DFT results

According to r2SCAN, an O atom (bonded to 1 In, 2 Ga and 1 Zn; 2.76 Å from the defect) at an O vacancy holding two H (charge 0; as two H on metals; the missing O was bonded to 3 In and 1 Zn; nearest metals Zn at 1.9 Å, In at 2.2 Å, In at 2.2 Å, In at 2.3 Å and Ga at 3.1 Å) in melt-quenched amorphous InGaZnO4 (quench rate 3 K/ps) (remark: not checked against measurements; a learned potential made the glass; with the core hole its sign may differ) has a ΔEB(O 1s, initial state) with respect to the pristine-film O average of -0.09 eV and an initial-state ΔBE(O 1s) vs. the same atom without the defect of 0.16 eV.